Computed values

| Compound | Case | Functional | Remark | ε(0/-2) − E_VBM, a-HfO2 [eV] | Thermodynamic transition level (0/-2), energy below the conduction band minimum of amorphous HfO2 [eV] | ε(0/-2) − E_VBM, a-SiO2 [eV] | Thermodynamic transition level (0/-2), energy below the conduction band minimum of amorphous SiO2 [eV] |
|---|---|---|---|---|---|---|---|
| interstitial O near the interface of amorphous HfO2 on amorphous SiO2 | 1.0 Å into the amorphous HfO2 from interface 2, bonded to 2 Hf + 1 O at charge +2, bonded to 2 Hf + 1 Si at charge -2 | HSE06 | one site in one model; the defect moves or rebonds away from this site; not converged with the cell's size; this method missed its lab check | 2.26 | 3.29 | 2.74 | 4.73 |